First-principles data

HSE run on monoclinic hafnia, Nb-on-Hf substitution complexed with a native O interstitial (Nb_{Hf}–O_{i}), charge 0, spin 1/2, about C1 symmetry, nucleus: O with 3 Hf at 2.05 to 2.10 Å, 4.4 Å from the atom with the most spin (remark: this charge is never the stable one; the sign means little, as η is near 1) finished: quadrupole coupling eQVzz/h of ¹⁷O = -0.88 MHz, field-gradient asymmetry η = 0.96
r2SCAN on HSE06 geometries run on wurtzite ZnO (space group P63mc), Ir on Zn's site, charge 0, spin 3/2, about C3v symmetry, nucleus: O with 3 Zn at 1.96 to 1.97 Å and 1 Ir at 2.15 Å, 2.15 Å from the atom with the most spin, mean of 3 alike finished: quadrupole coupling eQVzz/h of ¹⁷O = -1.43 MHz, net spin on the atom (in its Voronoi cell) = 0.157 electrons
r2SCAN on HSE06 geometries run on alpha-Al2O3 (space group R-3c), C on Al's site next to C on O's site, charge 0, spin 1/2, about C1 symmetry, nucleus: O with 4 Al at 1.86 to 1.98 Å, 2.78 Å from the atom with the most spin finished: quadrupole coupling eQVzz/h of ¹⁷O = 2.18 MHz, net spin on the atom (in its Voronoi cell) = 0.038 electrons
r2SCAN on HSE06 geometries run on monoclinic zirconium dioxide, Hf-on-Zr substitution complexed with an Y-on-Zr substitution (Hf_{Zr}–Y_{Zr}), charge +1, spin 1, about C1 symmetry, nucleus: O with 3 Zr at 2.09 to 2.40 Å and 1 O at 2.26 Å, 2.68 Å from the atom with the most spin finished: quadrupole coupling eQVzz/h of ¹⁷O = -6.51 MHz, net spin on the atom (in its Voronoi cell) = 0.516 electrons